Q: What does r2SCAN+U give for CoF3 (space group C2/c) (element: Li)?
A: The average lithium insertion voltage is 4.85 V and the Li insertion capacity is 112 mAh/g.

Q: What does r2SCAN+U give for Fe2F7 (space group Imma) (element: Li)?
A: The average lithium insertion voltage is 6.09 V and the Li insertion capacity is 54 mAh/g.

Task: estimate the r2SCAN+rVV10 result for V2O5 (space group C2/m) (element: Li).
Answer: average lithium insertion voltage 3.76 V and Li insertion capacity 72 mAh/g

Task: estimate the DFT-r2SCAN result for MgFeF6 (space group P42nm) (element: Li).
Answer: average lithium insertion voltage 6.19 V and Li insertion capacity 133 mAh/g

Task: estimate the DFT-r2SCAN result for Ca4Ga3 (space group P4/mmm) (element: Li).
Answer: average lithium insertion voltage 0.46 V

Task: estimate the DFT-r2SCAN result for Cr4O11 (space group P1) (element: Li).
Answer: average lithium insertion voltage 4.58 V and Li insertion capacity 69 mAh/g

Task: estimate the r2SCAN+U result for FeF4 (space group P21/c) (element: Li).
Answer: average lithium insertion voltage 6.51 V and Li insertion capacity 193 mAh/g

Task: estimate the DFT-r2SCAN result for CuSO4 (space group Cmcm) (element: Li).
Answer: average lithium insertion voltage 3.05 V and Li insertion capacity 82 mAh/g

Task: estimate the DFT-r2SCAN result for Li2NiGa4 (space group P4/mmm) (element: Li).
Answer: average lithium insertion voltage 0.51 V